DFT results

[DFT (r2SCAN)] ScTiC2 (space group P63/mmc): number of 3d electrons per scandium atom in filled states = 1.8, E_F-referenced center of mass of the occupied Sc 3d partial DOS = -2.69 eV, number of 3d electrons per titanium atom in filled states = 2.8, E_F-referenced center of mass of the occupied Ti 3d partial DOS = -3.08 eV, number of 2p electrons per carbon atom in filled states = 3.3, E_F-referenced center of mass of the occupied C 2p partial DOS = -3.81 eV
[DFT (r2SCAN)] barium calcium scandium fluoride BaCaSc₂F₁₀ (space group I4/mmm): number of 5p electrons per barium atom in filled states = 5.9, centroid of the occupied Ba 5p PDOS (E_VBM = 0) = -8.60 eV, number of 3d electrons per scandium atom in filled states = 1.0, centroid of the occupied Sc 3d PDOS (E_VBM = 0) = -2.36 eV, number of 2p electrons per fluorine atom in filled states = 5.7, centroid of the occupied F 2p PDOS (E_VBM = 0) = -1.54 eV
[DFT (r2SCAN)] intermetallic Sc₃NiIr₂Sn₃ (space group P6̄2m): number of 5s electrons per tin atom in filled states = 1.4, E_F-referenced center of mass of the occupied Sn 5s partial DOS = -8.15 eV, number of 5p electrons per tin atom in filled states = 3.0, E_F-referenced center of mass of the occupied Sn 5p partial DOS = -3.45 eV
[DFT (r2SCAN)] intermetallic CaY₅In₆ (space group Immm): number of 4d electrons per yttrium atom in filled states = 2.1, E_F-referenced center of mass of the occupied Y 4d partial DOS = -2.02 eV, number of 5s electrons per indium atom in filled states = 1.2, E_F-referenced center of mass of the occupied In 5s partial DOS = -5.86 eV, number of 5p electrons per indium atom in filled states = 2.3, E_F-referenced center of mass of the occupied In 5p partial DOS = -2.17 eV
[r²SCAN+rVV10] rubidium indium gallium bromide RbInGa₂Br₈ (space group P3̄): number of 4p electrons per rubidium atom in filled states = 6.0, centroid of the occupied Rb 4p PDOS (E_VBM = 0) = -10.27 eV, number of 5s electrons per indium atom in filled states = 2.0, centroid of the occupied In 5s PDOS (E_VBM = 0) = -2.06 eV, number of 5p electrons per indium atom in filled states = 0.8, number of 4s electrons per gallium atom in filled states = 1.0
[r²SCAN+rVV10] CsPb2PdBr8 (space group P-1): number of 5p electrons per cesium atom in filled states = 6.0, centroid of the occupied Cs 5p PDOS (E_VBM = 0) = -7.15 eV, number of 6s electrons per lead atom in filled states = 2.0, centroid of the occupied Pb 6s PDOS (E_VBM = 0) = -6.88 eV, number of 6p electrons per lead atom in filled states = 1.4, number of 4d electrons per palladium atom in filled states = 8.7
[DFT (r2SCAN)] NbRuRhPd (space group Pmmm): number of 4d electrons per niobium atom in filled states = 4.0, E_F-referenced center of mass of the occupied Nb 4d partial DOS = -3.13 eV, number of 4d electrons per ruthenium atom in filled states = 7.3, E_F-referenced center of mass of the occupied Ru 4d partial DOS = -2.51 eV, number of 4d electrons per rhodium atom in filled states = 8.2, E_F-referenced center of mass of the occupied Rh 4d partial DOS = -3.00 eV
[DFT (r2SCAN)] Sr8Rh5 (space group Pm-3m): number of 4d electrons per rhodium atom in filled states = 9.1, E_F-referenced center of mass of the occupied Rh 4d partial DOS = -1.49 eV